I-42d CdSnAs2(110) on F-43m AlSb(110)
functional: r²SCAN+rVV10 with HSE06 band edges
valence band offset E_v(CdSnAs2) − E_v(AlSb): -0.0592 eV
conduction band offset E_c(CdSnAs2) − E_c(AlSb): -1.42 eV

Pb2O3(10-1) on InP(110)
functional: r²SCAN+rVV10 with HSE06 band edges
valence band offset E_v(Pb2O3) − E_v(InP): -0.466 eV
conduction band offset E_c(Pb2O3) − E_c(InP): 0.140 eV

ZrW2(111)/RuTe2(111) stack
functional: r²SCAN+rVV10
remark: this method failed a lab check: work of separation
separation work: 3.77 J m-2

tetragonal MoO2(100)/Sr4P2O(001) stack, fit 4
functional: r²SCAN+rVV10
remark: this method failed a lab check: work of separation
separation work: 1.08 J m-2